hybrid DFT (HSE06) run on SrGeN2 (space group I-42d) finished: computed band gap = 3.91 eV